{"compound": "SrMnAsF", "space_group": "P4/nmm", "system": "(102) surface, ending in MnF over As", "method": "r²SCAN", "outward relaxation of surface Mn atoms relative to the slab center [Å]": -0.17, "outward relaxation of surface F atoms relative to the slab center [Å]": -0.04}
{"compound": "4H-SiC", "space_group": "No. 186", "system": "substitutional boron on the carbon site next to the hydrogen interstitial", "method": "r²SCAN", "(0/2-) level relative to the valence band maximum [eV]": 2.45}
{"compound": "Cs1 O8 S2 V1(0001)", "space_group": "No. 147", "system": "half a plane of Cs termination above O", "method": "r2SCAN+U", "surface energy [J/m2]": 0.29}
{"compound": "O4 Rh1 Sr2", "space_group": "No. 139", "system": "dilute solid solution of indium", "method": "r²SCAN", "remark": "it replaces Rh", "solution energy referenced to the solute chemical potential at saturation [eV]": 0.73, "ΔV on adding the solute [Å³ per solute atom]": 10.8}
{"compound": "CoAs2", "space_group": "P21/c", "system": "(100) surface, ending in As over Co", "method": "r²SCAN", "WF [eV]": 5.02}
{"compound": "Ga3 O14 Sb1 Si2 Sr3", "space_group": "No. 150", "method": "r²SCAN", "enthalpy of formation [eV per atom]": -2.71}
{"compound": "SrAg4Sb2", "space_group": "R-3m", "system": "(0001) surface, ending in Ag over Ag and Sb", "method": "r²SCAN", "outward relaxation of surface Ag atoms relative to the slab center [Å]": -0.43}
{"compound": "Sc3CuO", "space_group": "Cmcm", "system": "(010) surface, ending in Sc over 2 O and, on the other side, ending in 2 Sc over 2 Cu", "method": "r²SCAN", "mean specific surface energy [J/m2]": 1.60, "average isotropic surface stress (positive = tensile) [N/m]": 1.6}
{"compound": "Cu2BeSnS4", "space_group": "I-42m", "system": "(001) surface, ending in half a plane of Cu over 2 S", "method": "r²SCAN", "direction-averaged surface stress (tensile positive) [N/m]": -0.3}
{"compound": "Fe2 Ge1 O5(001)", "space_group": "No. 2", "system": "2 O termination above Fe and O", "method": "r2SCAN+U", "outward relaxation of surface O atoms relative to the slab center [Å]": -0.01}
{"compound": "As1 P3 Sn2 Zn2", "space_group": "No. 5", "system": "vacancy on the tin sublattice, at the allowed chemical potentials that minimize its formation energy", "method": "r2SCAN with HSE06 band edges", "remark": "further charges may be stable", "defect formation energy E^f for a mid-gap Fermi level [eV]": 1.85}
{"compound": "Ba2 F4 O3 W1", "space_group": "No. 9", "system": "substitutional nitrogen on the oxygen site, Wyck. 4a, frac. coords. 0.37 0.06 0.79", "method": "r2SCAN with HSE06 band edges", "remark": "further charges may be stable", "emission bandwidth at 300 K for electron capture by a center of charge 0 [eV]": 0.72}